DFT results

When the point defect Pb_Al in layered α-lithium aluminum oxide (under -0.75% of biaxial strain in the (0001) plane ({111} on the underlying cubic axes), 1 in 7) is calculated with DFT (PBEsol), the substitution energy E_sub is 10.18 eV.

We ran DFT (PBE) on ScVSi4 (No. 22) and found that its density of states within about 0.2 eV of the Fermi energy is 0.421 states/eV per atom.

We ran DFT (PBEsol) on the neutral point defect Va_O in GeFe2O4 (No. 227) (28-atom cell) and found that its density of states within about 0.4 eV of the Fermi energy is 0.360 states/eV per atom, its DOS spin polarization near E_F is -93.04 %, its total magnetic moment per cell is 32 Bohr magnetons and its largest local magnetic moment (spin contribution) is 3.644 Bohr magnetons.

When a (0 1 0)-oriented surface of Ta3CN2 (No. 38) (13.7 Å film) is calculated with DFT (PBEsol), the density of states within about 0.2 eV of the Fermi energy is 0.373 states/eV per atom.

We ran PET-MAD-S 1.6 (machine-learned potential) on a sheet of Hf3ZrSn4S8Se8 and found that its ΔH_f is -1.03 eV/atom.

We ran DFT-LDA on the (110) surface of RhNiAl2 (P4/mmm) (6.3 Å film) and found that its computed band gap is 0.00 eV.

We ran MACE-MPA-0 (machine-learned potential) on tetragonal YBa2Cu3O6 (P4/mmm) and found that its ΔH_f is -2.02 eV/atom.

When In4GaP5 (No. 160) is calculated with DFT (PBEsol), the wavenumber of the lowest-lying optical phonon at the Brillouin zone centre (negative if imaginary) is 39.43 1/cm.